Calculated properties

Task: estimate the RPBE result for Ca2Al3Si (R-3m) (remark: −1.05 eV on another face).
Answer: adsorption energy of N by RPBE -0.82 eV

Task: estimate the RPBE result for the (001) face of Ti4TaC4 (I4/m).
Answer: adsorption energy of N by RPBE -2.69 eV

Task: estimate the RPBE result for the (111) face of MnFeAl12 (Amm2).
Answer: adsorption energy of N by RPBE -0.87 eV

Q: What does RPBE give for the (130) face of Nd5AlSe4 (I4/m)?
A: The adsorption energy of N by RPBE is -0.72 eV.

Q: What does RPBE give for the (310) surface of Ho5GaS4 (I4/m)?
A: The adsorption energy of N by RPBE is -0.27 eV.

Q: What does RPBE give for the (112) face of La2Zn7Al (P-4m2)?
A: The adsorption energy of N by RPBE is -0.71 eV.

Q: What does RPBE give for the (100) face of Mn11Pb8 (Pnma)?
A: The adsorption energy of N by RPBE is -1.03 eV.

Q: What does RPBE give for the (11-3) surface of YNi3Si2 (C2/m)?
A: The adsorption energy of N by RPBE is -0.21 eV.

Task: estimate the RPBE result for FeB2 (Pnma).
Answer: adsorption energy of N by RPBE -0.19 eV

Task: estimate the RPBE result for the (103) face of PuCo2Si2 (I4/mmm).
Answer: adsorption energy of N by RPBE -1.10 eV, adsorption energy of O by RPBE -1.85 eV and adsorption energy of N less that of O by RPBE 0.75 eV

Q: What does RPBE give for the (001) face of Sm2CoGa8 (P4/mmm)?
A: The adsorption energy of N by RPBE is 0.19 eV.

Task: estimate the RPBE result for the (101) face of Ti2Ta2Ni2C (I-4m2).
Answer: adsorption energy of N by RPBE -2.29 eV

Q: What does RPBE give for the (001) face of Y3Si2 (P4/mbm)?
A: The adsorption energy of N by RPBE is -2.21 eV.

Task: estimate the RPBE result for the (0001) face of sodium thallide (P6_3/mmc) (remark: relaxed again to a volume 13% larger than its try's).
Answer: adsorption energy of N by RPBE 2.25 eV

Q: What does RPBE give for the (101) face of dichromium phosphide (P-62m) (remark: relaxed again into space group Imm2)?
A: The adsorption energy of N by RPBE is -1.58 eV.

Q: What does RPBE give for the (0001) surface of Ba2RhZn (P63/mmc)?
A: The adsorption energy of N by RPBE is 0.10 eV.